With r²SCAN, we obtain for hexagonal Zr₂CBi₂ (P6₃/mmc) a cell volume per atom of 24 Å^3/atom. With HSE, we obtain for orthorhombic Na₂Si₅O₁₁ (Cmc2₁) a calculated band gap of 6.7 eV.